- TiGeO4 (space group Pmn2_1, no. 31): RPBE (remark: doubtful: it includes the strain energy of another functional's geometry) E_form -2.10 eV atom⁻¹
- HfSiC2 (space group P3m1, no. 156): DFT-PBE E_form -0.11 eV atom⁻¹
- HfZr2TiO8 (space group Cmm2, no. 35): DFT-PBEsol E_form -3.42 eV atom⁻¹
- Ag3Cu3SnSb (space group Pmm2, no. 25): DFT-PBE (remark: doubtful: it includes the strain energy of another functional's geometry) E_form 0.13 eV atom⁻¹
- Ge3Sn (space group P-3m1, no. 164): DFT-PBE E_form 0.05 eV atom⁻¹
- MnCoTe (space group F-43m): DFT (LDA) E_form 0.03 eV atom⁻¹
- MoP (space group Fm-3m): DFT-PBEsol E_form -0.07 eV atom⁻¹
- ZrSeTe (space group P-6m2, no. 187): PBE+D3(BJ) E_form -0.97 eV atom⁻¹